At the HSE06//r2SCAN+rVV10 level, the removal of one surface atom as SiCl(g) on bare buckled-dimer Si(100), p(2×2) cell, following chlorine adsorption to 3.4 × 10¹⁴ cm⁻² (1.18 nm² cell) (remark: not checked against measurements; an upper bound) shows a removal energy (at the easiest site found, with any ligands taken from the surface) of 5.85 eV. According to rev-vdW-DF2//r2SCAN+rVV10, the removal of one surface atom as H2O(g) on restructured amorphous InGaZnO₄ surface bearing OH groups following uptake of 6.9 HF per nm² (1.16 nm² cell) (remark: not checked against measurements; a rebuilt layer, which a real surface needn't reach; an upper bound; one patch of a glass that a learned potential made) has a removal energy (at the easiest site found, with any ligands taken from the surface) of 0.94 eV. At the RPBE//r2SCAN+rVV10 level, the removal of one surface atom as AlO(g) on initially bare Al(100), after adsorbing 6.3 O per nm² (1.27 nm² cell) (remark: not checked against measurements; a rebuilt layer, which a real surface needn't reach; an upper bound) shows a removal energy (at the easiest site found, with any ligands taken from the surface) of 5.55 eV. At the RPBE//r2SCAN+rVV10 level, the removal of one surface atom as AlBr3(g) on AlN(0001), with NH2 on three in four of the top Al atoms and NH3 on the rest, after replacing 9.0 NH2 per nm² by Br (1.00 nm² cell) (remark: not checked against measurements; a rebuilt layer, which a real surface needn't reach; an upper bound; the polar slab has an unscreened field) shows a removal energy (at the easiest site found, with any ligands taken from the surface) of -0.08 eV. According to RPBE//r2SCAN+rVV10, the removal of one surface atom as HfBr4(g) on rearranged, initially bare m-HfO₂(001) slab with O replaced at an areal density of 5.7 nm⁻² by 2 Br per O (1.05 nm² cell) (remark: not checked against measurements; a rebuilt layer, which a real surface needn't reach; an upper bound) has a removal energy (at the easiest site found, with any ligands taken from the surface) of -0.20 eV. According to r2SCAN+rVV10, the removal of one surface atom as H2O(g) on α-Al₂O₃(0001) (initially bare) at a coverage of 5.1 HBr/nm² (1.37 nm² cell) (remark: not checked against measurements; an upper bound) has a removal energy (at the easiest site found, with any ligands taken from the surface) of 2.73 eV. According to r2SCAN+rVV10, the removal of one surface atom as CuF2(g) on initially unpassivated copper (111) surface with fluorine adsorbed to an areal density of 4.6 atoms/nm² (0.66 nm² cell) (remark: not checked against measurements; an upper bound) has a removal energy (at the easiest site found, with any ligands taken from the surface) of 4.64 eV. According to HSE06//r2SCAN+rVV10, the removal of one surface atom as GeF4(g) on initially bare Si0.5Ge0.5(100), with buckled dimers (p(2×2)), after adsorbing 16.3 F per nm² (1.23 nm² cell) (remark: not checked against measurements; a rebuilt layer, which a real surface needn't reach; an upper bound; one random arrangement of the alloy) has a removal energy (at the easiest site found, with any ligands taken from the surface) of 4.12 eV.